First-principles data

At the r²SCAN on HSE06 geometries level, Sr on Hf's site next to W on Hf's site in monoclinic HfO2 (P21/c) (charge +1, spin 1/2, about C1 symmetry, nucleus: Hf with 7 O at 1.97 to 2.56 Å, 2.08 Å from the atom with the most spin) (remark: this charge is never the stable one) shows a N↑ − N↓ in the atom's Voronoi cell of -0.013 electrons.

At the r²SCAN on HSE06 geometries level, Zn_In–F_i in bixbyite In2O3 (Ia-3, #206) (charge -1, spin 1/2, on the In site with 6 O at a mean 2.18 Å, about C1 symmetry, nucleus: F with 2 In at 2.13 to 2.15 Å and 1 O at 2.34 Å, part of the defect, 2.34 Å from the atom with the most spin) shows a N↑ − N↓ in the atom's Voronoi cell of 0.058 electrons.

According to HSE06, As on Ga's site next to Ga on As's site in zinc-blende GaAs (F-43m) (charge +1, spin 1/2, about Cs symmetry, nucleus: Ga with 4 As at 2.45 to 2.47 Å, 6.17 Å from the atom with the most spin, mean of 2 alike) (remark: probably depends on the cell's size; sensitive to the k-mesh) has a N↑ − N↓ in the atom's Voronoi cell of 0.019 electrons, a s contribution to the site's PAW-sphere spin magnetisation of 0.001 electrons, a net p-electron spin within the atom's projector augmented-wave sphere of 0.014 electrons and an integrated d spin density inside the atomic PAW sphere of 0.004 electrons.

At the r²SCAN on HSE06 geometries level, Al_Zr–H_i in ordered Hf0.5Zr0.5O2 (Pc, #7) (polar orthorhombic phase, Hf and Zr in alternate (001) planes, charge -1, spin 1/2, about C1 symmetry, nucleus: Zr with 7 O at 2.06 to 2.28 Å, 3.47 Å from the atom with the most spin) (remark: this charge is never the stable one) shows a N↑ − N↓ in the atom's Voronoi cell of 0.065 electrons.